First-principles data

r²SCAN run on wurtzite GaN doped with Ge (12.5% of cation sites), charge-compensated by cation vacancies (4.17% of cation sites), no applied stress, one SQS realization with cell contents Ga40Ge6N48 (remark: not checked against measurements) finished: longitudinal sound velocity v_33^D = 7.91 km/s